DFT results

r²SCAN+rVV10 on rescaled rev-vdW-DF2 geometries gives interstitial oxygen just below the ruthenium (10-11) surface (least strongly bound atom of the O adlayer (15.1 nm⁻², 10 per cell), lowest-energy site at a depth of up to 2.15 Å, other adatoms remaining on the surface) (remark: the same calculation in rev-vdW-DF2 missed its lab check on pure metals) an energy referenced to oxygen adsorbed on the surface of 0.80 eV.
r²SCAN+rVV10 on rescaled rev-vdW-DF2 geometries predicts that subsurface interstitial O under the Pt(111) surface (the most weakly bound atom of an adsorbed layer of 4.2 O atoms/nm² (2 per cell), with the others left on the surface, most stable site 2.15 to 4.3 Å deep) (remark: the same calculation in rev-vdW-DF2 missed its lab check on pure metals) has an energy referenced to oxygen adsorbed on the surface of 2.31 eV.
BEEF-vdW on rescaled rev-vdW-DF2 geometries gives subsurface interstitial O under the Si-terminated PtSi(011) surface (axes b < a < c, 1.3 O atoms/nm², most stable site up to 2.37 Å deep) (remark: the same calculation in rev-vdW-DF2 missed its lab check on pure metals; metastable, as a structure with a displaced host atom lies lower; reference state: metastable, as a structure with a displaced host atom lies lower) an energy referenced to oxygen adsorbed on the surface of 1.62 eV.